Task: estimate the detailed balance with unit sticking on optB88-vdW//rev-vdW-DF2 result for C2H4 adsorbed on Al-terminated D023-ZrAl3(110) (remark: the same calculation in rev-vdW-DF2 missed its lab check on binding energies).
Answer: log₁₀ of the desorption rate coefficient in s⁻¹ at 200 °C 5.6, log₁₀ of the desorption rate coefficient in s⁻¹ at 300 °C 7.5 and log₁₀ of the desorption rate coefficient in s⁻¹ at 400 °C 8.8

Task: estimate the detailed balance with unit sticking on rev-vdW-DF2 result for Al(Me-amd)Cl2 adsorbed on Al-terminated RuAl(100) (Me-amd: N,N'-dimethylacetamidinate) (remark: this method missed its lab check on binding energies).
Answer: log₁₀ of the desorption rate coefficient in s⁻¹ at 300 °C -0.2 and log₁₀ of the desorption rate coefficient in s⁻¹ at 400 °C 2.8

Q: What does detailed balance with unit sticking on rev-vdW-DF2 give for IrF3(ads) on Ir(100) (remark: this method missed its lab check on binding energies)?
A: The log₁₀ of the desorption rate coefficient in s⁻¹ at 200 °C is -29.2, the log₁₀ of the desorption rate coefficient in s⁻¹ at 300 °C is -21.0 and the log₁₀ of the desorption rate coefficient in s⁻¹ at 400 °C is -15.2.

Task: estimate the detailed balance with unit sticking on optB88-vdW//rev-vdW-DF2 result for cyclo[CH2CH2CH2CH2CH2CH2] on the Si-terminated (021) surface of C49-TiSi2 (a < c < b setting) (remark: the same calculation in rev-vdW-DF2 missed its lab check on binding energies).
Answer: log₁₀ of the desorption rate coefficient in s⁻¹ at 200 °C 10.2, log₁₀ of the desorption rate coefficient in s⁻¹ at 300 °C 11.0 and log₁₀ of the desorption rate coefficient in s⁻¹ at 400 °C 11.5

Task: estimate the detailed balance with unit sticking on optB88-vdW//rev-vdW-DF2 result for SiH2Br2* on Si-terminated Mo5Si3(110) (remark: the same calculation in rev-vdW-DF2 missed its lab check on binding energies).
Answer: log₁₀ of the desorption rate coefficient in s⁻¹ at 200 °C 2.4, log₁₀ of the desorption rate coefficient in s⁻¹ at 300 °C 4.9 and log₁₀ of the desorption rate coefficient in s⁻¹ at 400 °C 6.6

Q: What does detailed balance with unit sticking on rev-vdW-DF2 give for CH3CH2NHCH3 on the Co/Si-terminated (110) surface of CoSi2 (remark: this method missed its lab check on binding energies)?
A: The log₁₀ of the desorption rate coefficient in s⁻¹ at 200 °C is 5.2, the log₁₀ of the desorption rate coefficient in s⁻¹ at 300 °C is 7.2 and the log₁₀ of the desorption rate coefficient in s⁻¹ at 400 °C is 8.6.

Task: estimate the detailed balance with unit sticking on optB88-vdW//rev-vdW-DF2 result for MoH2Cp2 adsorbed on Mo(110) (remark: the same calculation in rev-vdW-DF2 missed its lab check on binding energies; an adsorbate's ring lies on the surface, and has nearly left its metal; some starts fell apart, so it may be short-lived).
Answer: log₁₀ of the desorption rate coefficient in s⁻¹ at 200 °C -30.4, log₁₀ of the desorption rate coefficient in s⁻¹ at 300 °C -22.0 and log₁₀ of the desorption rate coefficient in s⁻¹ at 400 °C -16.2

Task: estimate the detailed balance with unit sticking on r²SCAN+rVV10//rev-vdW-DF2 result for MoOI3 on the Mo/Si-terminated (110) surface of tetragonal MoSi2 (remark: the same calculation in rev-vdW-DF2 missed its lab check on binding energies).
Answer: log₁₀ of the desorption rate coefficient in s⁻¹ at 200 °C -38.9, log₁₀ of the desorption rate coefficient in s⁻¹ at 300 °C -28.7 and log₁₀ of the desorption rate coefficient in s⁻¹ at 400 °C -21.6

Task: estimate the detailed balance with unit sticking on rev-vdW-DF2 result for H2O2(ads) on Pt(111) (remark: this method missed its lab check on binding energies; some starts fell apart, so it may be short-lived).
Answer: log₁₀ of the desorption rate coefficient in s⁻¹ at 200 °C 10.6, log₁₀ of the desorption rate coefficient in s⁻¹ at 300 °C 11.4 and log₁₀ of the desorption rate coefficient in s⁻¹ at 400 °C 11.9

Task: estimate the detailed balance with unit sticking on r²SCAN+rVV10//rev-vdW-DF2 result for the CH(SiH3)CHCHCHCH ring adsorbed on Si/Ti-terminated Ti5Si3(0001) (remark: the same calculation in rev-vdW-DF2 missed its lab check on binding energies; run without spin, with rev-vdW-DF2's change with spin added; the program warned about an electronic state; some starts fell apart, so it may be short-lived).
Answer: log₁₀ of the desorption rate coefficient in s⁻¹ at 200 °C -11.8, log₁₀ of the desorption rate coefficient in s⁻¹ at 300 °C -6.6 and log₁₀ of the desorption rate coefficient in s⁻¹ at 400 °C -3.0